Calculated properties

Calculations on the (11-20) surface of AgCuGa2O4 (P-6m2) with RPBE yield an adsorption energy of atomic nitrogen at the GGA-RPBE level of 2.46 eV.
With RPBE, we obtain for the (113) surface of Lu2IrGa8 (P4/mmm) an adsorption energy of atomic nitrogen at the GGA-RPBE level of -0.30 eV.
With RPBE, we obtain for ordered Hf<sub>1.5</sub>Ti<sub>0.5</sub>N (Pm, No. 6) (remark: −3.21 eV on another face) an adsorption energy of atomic nitrogen at the GGA-RPBE level of -2.01 eV.
Calculations on the (20-1) surface of Y3FeGe3 (C2/m) with RPBE yield an adsorption energy of atomic nitrogen at the GGA-RPBE level of -0.34 eV.
Calculations on the NiCr<sub>3</sub>P<sub>4</sub> (101) surface (Pm, No. 6) with RPBE yield an adsorption energy of atomic nitrogen at the GGA-RPBE level of -0.14 eV.
Calculations on the Ga<sub>3</sub>Zn<sub>2</sub>Ca<sub>3</sub> (010) surface (Cmcm, No. 63) with RPBE yield an adsorption energy of atomic nitrogen at the GGA-RPBE level of -0.45 eV.
Calculations on the (001) surface of Zr2CuSb3 (P-4m2) with RPBE yield an adsorption energy of atomic nitrogen at the GGA-RPBE level of 0.22 eV.
Calculations on the (111) surface of Zr4Rh7Ge6 (Im-3m) with RPBE yield an adsorption energy of atomic nitrogen at the GGA-RPBE level of -0.32 eV.
With RPBE, we obtain for the GaCo<sub>3</sub>Mn<sub>2</sub> (001) surface (Immm, No. 71) an adsorption energy of atomic nitrogen at the GGA-RPBE level of -1.15 eV.
Calculations on the Ni<sub>6</sub>HfSi<sub>4</sub> (20-21) surface (P-6m2, No. 187) with RPBE yield an adsorption energy of atomic nitrogen at the GGA-RPBE level of -0.51 eV.
With RPBE, we obtain for the Sc<sub>6</sub>As<sub>2</sub>S (310) surface (C2/m, No. 12) an adsorption energy of atomic nitrogen at the GGA-RPBE level of -3.22 eV.
With RPBE, we obtain for the (101) surface of Ta6V3Ni3C2 (Imm2) an adsorption energy of atomic nitrogen at the GGA-RPBE level of -2.21 eV.
With RPBE, we obtain for the Hf<sub>3</sub>GeN (130) surface (Cmcm, No. 63) an adsorption energy of atomic nitrogen at the GGA-RPBE level of -2.26 eV.
Calculations on the Sc<sub>3</sub>Te<sub>2</sub>Se<sub>2</sub> (001) surface (C2/m, No. 12) with RPBE yield an adsorption energy of atomic nitrogen at the GGA-RPBE level of -0.11 eV.
With RPBE, we obtain for ZnRu<sub>5</sub>Ge<sub>4</sub> (P4/mmm, No. 123) an adsorption energy of atomic nitrogen at the GGA-RPBE level of -0.58 eV.
With RPBE, we obtain for the (111) surface of MnFeAl12 (Amm2) an adsorption energy of atomic nitrogen at the GGA-RPBE level of -0.87 eV.
Calculations on the L10-ordered GaMn (101) surface with RPBE yield an adsorption energy of atomic nitrogen at the GGA-RPBE level of 0.14 eV.
Calculations on the FeCrSb<sub>4</sub> (011) surface (P2/m, No. 10) with RPBE yield an adsorption energy of atomic nitrogen at the GGA-RPBE level of 0.56 eV.
Calculations on the Bi<sub>2</sub>GaLa (30-31) surface (P6/mmm, No. 191) with RPBE yield an adsorption energy of atomic nitrogen at the GGA-RPBE level of -0.01 eV.
Calculations on the (111) surface of Co2NbGa (P4/mmm) (slab: large) with RPBE yield an adsorption energy of atomic nitrogen at the GGA-RPBE level of -0.77 eV.
Calculations on the (010) surface of Li2Sr3Sn5 (Cmcm) with RPBE yield an adsorption energy of atomic nitrogen at the GGA-RPBE level of 0.86 eV.
Calculations on Nb3W5 (R3m) (slab: large) with RPBE (remark: −1.92 eV on another face) yield an adsorption energy of atomic nitrogen at the GGA-RPBE level of -1.66 eV.
With RPBE, we obtain for the Al<sub>2</sub>CoMn (102) surface (P4/mmm, No. 123) an adsorption energy of atomic nitrogen at the GGA-RPBE level of -0.66 eV.
With RPBE, we obtain for the (111) surface of fluorite-type CoSi2 (Fm-3m) an adsorption energy of atomic nitrogen at the GGA-RPBE level of 0.75 eV.
With RPBE, we obtain for the CuBa<sub>2</sub>Li (0001) surface (P6<sub>3</sub>/mmc, No. 194) an adsorption energy of atomic nitrogen at the GGA-RPBE level of -0.70 eV.
With RPBE, we obtain for the Ru<sub>6</sub>HfCaB<sub>4</sub> (001) surface (Pmmm, No. 47) an adsorption energy of atomic nitrogen at the GGA-RPBE level of -1.22 eV.
Calculations on the titanium(III) oxyfluoride (100) surface (P2<sub>1</sub>/c, No. 14) with RPBE yield an adsorption energy of atomic nitrogen at the GGA-RPBE level of 0.02 eV.
With RPBE, we obtain for the Ni<sub>8</sub>Si<sub>2</sub>P (40-1) surface (C2/m, No. 12) an adsorption energy of atomic nitrogen at the GGA-RPBE level of -0.20 eV.
Calculations on the (10-14) surface of TaNbC2 (R-3m) with RPBE yield an adsorption energy of atomic nitrogen at the GGA-RPBE level of 0.22 eV.
With RPBE, we obtain for the Al<sub>4</sub>Fe<sub>9</sub>La<sub>6</sub>As (001) surface (I4/mcm, No. 140) an adsorption energy of atomic nitrogen at the GGA-RPBE level of -2.30 eV.
Calculations on the (110) surface of B2 MgAg (Pm-3m) with RPBE yield an adsorption energy of atomic nitrogen at the GGA-RPBE level of 0.88 eV.
Calculations on the AgCa<sub>2</sub>Si<sub>3</sub> (111) surface (Fmmm, No. 69) with RPBE yield an adsorption energy of atomic nitrogen at the GGA-RPBE level of -0.49 eV.